Simulation summary

Within r2SCAN, Ti₃GeN(131) (Cmcm) is found to have a γ_surf of 2.10 J/m2.